Relaxed structures from a DFT study of Al on C's site next to N on C's site in C (Fd-3m)

They can include metastable forms, forms that only their symmetry keeps from distorting, and reference structures, such as a clean host or a free molecule. Many lattices were held, and may come from another functional. Learned potentials proposed many of the starting structures, and made any amorphous part.

A supercell with the defect (1 Al, 214 C and 1 N atoms, charge -2), relaxed in r2SCAN:
216
Lattice="0 0 10.6793 0 -10.6793 0 10.6793 0 0" pbc="T T T"
C 3.997 -10.24 0.449
C 7.565 -10.243 0.449
C 5.779 -8.457 0.442
C 9.353 -8.455 0.449
C 4.001 -6.675 0.437
C 7.567 -6.669 0.442
C 2.228 -4.895 0.443
C 5.785 -4.891 0.437
C 9.35 -4.886 0.449
C 0.447 -3.114 0.448
C 4.005 -3.118 0.443
C 2.224 -1.337 0.448
C 0.451 -10.238 0.45
C 2.224 -8.457 0.451
C 0.459 -6.673 0.453
C 7.567 -3.115 0.451
C 5.783 -1.349 0.454
C 9.348 -1.341 0.45
C 3.104 -9.345 1.333
C 6.67 -9.347 1.326
C 10.241 -9.347 1.333
C 1.342 -7.564 1.335
C 4.885 -7.562 1.321
C 8.457 -7.56 1.326
C 3.114 -5.783 1.331
C 6.672 -5.774 1.321
C 10.241 -5.778 1.332
C 1.336 -4.003 1.336
C 4.893 -4.004 1.331
C 8.455 -3.994 1.332
C 3.114 -2.226 1.336
C 6.674 -2.232 1.335
C 10.236 -2.224 1.342
C 4.888 -0.452 1.332
C 8.457 -0.452 1.333
C 1.334 -0.446 1.342
C 2.22 -10.235 2.23
C 5.774 -10.239 2.208
C 9.348 -10.238 2.213
C 0.455 -8.452 2.215
C 3.984 -8.455 2.204
C 7.561 -8.451 2.201
C 2.22 -6.673 2.22
C 5.775 -6.664 2.198
C 9.35 -6.663 2.208
C 0.445 -4.891 2.227
C 4.002 -4.892 2.219
C 7.566 -4.874 2.204
C 2.224 -3.113 2.226
C 5.784 -3.11 2.22
C 9.345 -3.109 2.23
C 0.443 -1.333 2.232
C 4.001 -1.335 2.227
C 7.562 -1.345 2.215
C 1.329 -9.343 3.12
C 4.862 -9.341 3.076
C 8.46 -9.349 3.08
C 3.099 -7.561 3.102
C 10.252 -7.562 3.086
C 6.658 -7.547 3.066
C 1.333 -5.781 3.114
C 4.889 -5.779 3.102
C 8.452 -5.752 3.076
C 3.113 -4.003 3.114
C 6.671 -3.989 3.102
C 10.234 -4 3.118
C 1.333 -2.223 3.119
C 4.891 -2.223 3.114
C 8.453 -2.218 3.12
C 6.672 -0.462 3.086
C 3.11 -0.445 3.118
C 10.23 -0.44 3.121
C 7.557 -10.262 3.945
C 5.736 -8.455 3.926
C 9.372 -8.446 3.945
C 7.565 -6.626 3.926
C 0.431 -10.228 4.016
C 4 -10.23 3.999
C 2.219 -8.454 4.005
C 0.444 -6.675 3.999
C 3.984 -6.677 3.982
C 2.221 -4.892 4.003
C 5.787 -4.874 3.982
C 9.34 -4.89 3.999
C 0.441 -3.11 4.008
C 4.002 -3.111 4.003
C 7.564 -3.109 4.005
C 2.22 -1.331 4.008
C 5.785 -1.334 3.999
C 9.338 -1.321 4.016
C 6.672 -9.331 4.731
C 8.441 -7.562 4.731
C 3.113 -9.344 4.896
C 10.21 -9.327 4.904
C 1.329 -7.564 4.897
C 4.874 -7.551 4.862
C 3.108 -5.781 4.89
C 6.661 -5.764 4.862
C 10.223 -5.795 4.892
C 1.331 -4.003 4.895
C 4.892 -3.998 4.89
C 8.454 -4.003 4.896
C 3.113 -2.221 4.895
C 6.674 -2.219 4.897
C 10.231 -2.217 4.9
C 1.327 -0.442 4.9
C 4.905 -0.434 4.892
C 8.437 -0.421 4.904
N 7.519 -8.409 5.263
C 5.714 -6.604 5.696
C 2.22 -10.236 5.787
C 5.807 -10.217 5.782
C 9.313 -10.203 5.837
C 0.434 -8.453 5.79
C 4.005 -8.456 5.782
C 2.223 -6.676 5.783
C 9.327 -6.697 5.782
C 0.442 -4.898 5.784
C 3.99 -4.88 5.785
C 7.566 -4.895 5.782
C 2.22 -3.11 5.787
C 5.786 -3.113 5.783
C 9.346 -3.109 5.787
C 0.443 -1.333 5.794
C 4.008 -1.332 5.784
C 7.563 -1.324 5.79
Al 6.852 -7.742 6.648
C 4.887 -5.777 6.647
C 4.875 -9.377 6.693
C 1.331 -9.345 6.679
C 3.118 -7.568 6.672
C 10.221 -7.58 6.686
C 1.333 -5.789 6.675
C 8.487 -5.765 6.693
C 3.108 -3.998 6.67
C 6.678 -4.007 6.672
C 10.248 -3.993 6.678
C 1.334 -2.224 6.677
C 4.899 -2.223 6.675
C 8.455 -2.221 6.679
C 3.103 -0.459 6.678
C 6.69 -0.432 6.686
C 10.231 -0.442 6.68
C 8.538 -9.428 6.888
C 3.985 -10.264 7.56
C 7.589 -10.258 7.628
C 0.448 -10.233 7.577
C 2.225 -8.458 7.565
C 9.367 -8.479 7.628
C 0.444 -6.681 7.567
C 4.013 -6.684 7.557
C 2.226 -4.897 7.562
C 5.794 -4.903 7.556
C 9.374 -4.875 7.559
C 0.453 -3.111 7.565
C 4.007 -3.116 7.562
C 7.568 -3.115 7.565
C 2.221 -1.343 7.565
C 5.791 -1.334 7.567
C 9.343 -1.338 7.577
C 5.68 -8.595 7.689
C 7.705 -6.57 7.689
C 3.121 -5.791 8.448
C 4.901 -4.011 8.448
C 3.11 -9.352 8.457
C 6.651 -9.397 8.515
C 10.268 -9.339 8.498
C 1.341 -7.568 8.46
C 4.882 -7.593 8.473
C 8.507 -7.541 8.515
C 6.703 -5.772 8.473
C 10.249 -5.782 8.463
C 1.34 -4.006 8.455
C 8.462 -4 8.457
C 3.116 -2.23 8.455
C 6.678 -2.231 8.46
C 10.238 -2.226 8.458
C 4.892 -0.459 8.463
C 8.449 -0.479 8.498
C 1.336 -0.449 8.458
C 2.226 -10.239 9.348
C 2.229 -6.677 9.343
C 5.793 -6.683 9.341
C 0.454 -4.894 9.347
C 4.01 -4.9 9.337
C 2.228 -3.118 9.345
C 5.787 -3.119 9.343
C 9.35 -3.116 9.348
C 0.447 -1.337 9.348
C 4.004 -1.344 9.347
C 5.785 -10.271 9.387
C 9.353 -10.243 9.367
C 0.471 -8.459 9.372
C 3.986 -8.456 9.364
C 7.568 -8.458 9.365
C 9.381 -6.675 9.386
C 7.566 -4.876 9.364
C 7.569 -1.362 9.372
C 4.886 -9.355 10.246
C 1.347 -9.346 10.247
C 8.459 -9.349 10.247
C 3.106 -7.57 10.241
C 6.677 -7.567 10.237
C 1.342 -5.784 10.235
C 4.898 -5.788 10.226
C 8.465 -5.776 10.246
C 3.118 -4.008 10.232
C 6.68 -3.996 10.241
C 10.239 -4.004 10.236
C 1.337 -2.227 10.237
C 4.894 -2.232 10.235
C 8.456 -2.237 10.247
C 3.114 -0.45 10.236
C 10.239 -0.45 10.246
C 10.26 -7.561 10.258
C 6.672 -0.471 10.258
